MGGAC gives the (11-20) surface of HfTiV2N4 (R3m) (7.5 Å film) a D(E) averaged from about 0.2 eV below to about 0.2 eV above EF of 0.477 states/eV per atom.
PBEsol gives a (110)-oriented Nb2Mo2CN3 surface (P2/m, No. 10) (5.1-Å-thick slab) a D(E) averaged from about 0.2 eV below to about 0.2 eV above EF of 0.693 states/eV per atom.
WC predicts that a (10-10)-oriented Mg3Y3PtPd2 surface (P-62m, No. 189) (12.6-Å-thick slab) has a D(E) averaged from about 0.2 eV below to about 0.2 eV above EF of 0.827 states/eV per atom.
r2SCAN gives a (11-20)-oriented Co5Pd3 surface (R3m, No. 160) (6.5-Å-thick slab) a D(E) averaged from about 0.2 eV below to about 0.2 eV above EF of 0.777 states/eV per atom, an electron spin polarization in an energy window around EF of -60.26 % and a maximum site-projected spin moment of 2.231 μB.